Computed values

cubic In4Pt16Ce3La (P-43m, #215)
functional: GGA-PBEsol
energy of mixing from CePt4In and LaPt4In in the F-43m structure: 1.834 meV/atom